Computed values

GaN(0001), with OH on three in four of the top Ga atoms and H2O on the rest, after replacing 5.7 OH per nm² by Br, removal of one surface atom as GaBr3(g), 1.05 nm² cell; HSE06//r2SCAN+rVV10 (remark: not checked against measurements; a rebuilt layer, which a real surface needn't reach; an upper bound; the polar slab has an unscreened field; the starting surface has a lower form); removal energy at the easiest site found, with any ligands taken from the surface 3.16 eV
Mo(CH₃C(CH₂)(CH₃)N) adspecies on the Si-terminated (110) surface of Mo₃Si; rev-vdW-DF2; d(N_ads–Mo_surf), shortest 2.17 Å; d(C–H) in the adsorbate 1.15 Å; maximum C–C bond distance in the adsorbate 1.56 Å; d(Mo–N) in the adsorbate 2.12 Å; d(C–N) in the adsorbate 1.50 Å
intermetallic Hf₃Ni₇ (P-1), relaxed using the r2SCAN functional, a the shortest axis and c the longest; LAK + Boltzmann transport with a constant relaxation time (remark: the same calculation in r2SCAN missed its lab check on Hall coefficients for a constant mean free path); orientationally averaged weak-field ordinary Hall coefficient at 295 K 4.10 ×10⁻¹⁰ m³/C
isolated neutral Be–Tc diatomic system, lowest-energy state found, with respect to the isolated atoms; scalar-relativistic r2SCAN (remark: not checked against measurements; r2SCAN's free Tc atom has a configuration that isn't the lowest in CCSD(T)); interaction energy at a separation of 1.3 Å 6.415 eV; interaction energy at a separation of 1.4 Å 3.503 eV; interaction energy at a separation of 1.5 Å 1.512 eV; interaction energy at a separation of 1.6 Å 0.180 eV; interaction energy at a separation of 1.8 Å -1.144 eV; interaction energy at a separation of 2 Å -1.429 eV
reaction Al(N(CH3)2)(MeCp)* → Al(MeCp)* + N(CH3)2* on Al/Sc-terminated Al3Sc(111); optB88-vdW//rev-vdW-DF2 (remark: the same calculation in rev-vdW-DF2 missed its lab check); transition-state energy relative to the adsorbed reactant 0.71 eV
C (Fd-3m), pair made of a substitutional As atom and a substitutional N atom, charge state 0; r²SCAN (remark: such values missed their lab check); initial-state C 1s core-level binding-energy shift relative to the perfect crystal, averaged over 2 atoms 1.8 Å from the defect center 0.69 eV; C 1s binding energy shift from the defect-free crystal in the initial-state approximation, for one atom 2.1 Å from the defect centre (lower value of 2 site types at this distance) -1.86 eV; initial-state C 1s core-level shift (CLS, binding-energy scale) from pristine bulk for one atom in the shell 2.1 Å from the defect center, higher in value of the shell's 2 site classes -0.64 eV; initial-state C 1s core-level binding-energy shift relative to the perfect crystal, averaged over 2 atoms 2.4 Å from the defect center -0.11 eV; initial-state C 1s core-level binding-energy shift relative to the perfect crystal, averaged over 2 atoms 2.5 Å from the defect center -0.18 eV; initial-state C 1s core-level binding-energy shift relative to the perfect crystal, averaged over 2 atoms 2.8 Å from the defect center -0.40 eV
HF on the AlN(0001) surface with 3/4 ML NH₂ and 1/4 ML NH₃ on the top Al atoms, molecular adsorbate, areal density 1.00 nm⁻²; r2SCAN+rVV10 (remark: the slab has an unscreened polarization field; at best metastable, as a reacted form is lower in r2SCAN+rVV10); Q_Bader(adsorbate), net -0.13 e; shift in the local vacuum level above the surface upon adsorption 0.78 eV
OH-terminated SiO₂(101) (α-cristobalite, single silanols, 4.9 OH nm⁻²), etch step (*O)3Si(NH2) + HF(g) → (*O)2SiF(NH2) + *OH (HF breaking the Si-O back bond), computational cell spanning 1.63 nm² in the surface plane; r2SCAN+rVV10 (remark: this method missed its lab check on barriers; a higher saddle may lie on the way); activation energy Ea with respect to the adsorbed reactant state 1.47 eV; transition state energy ETS referenced to the free reactants 0.60 eV; reverse activation energy 0.44 eV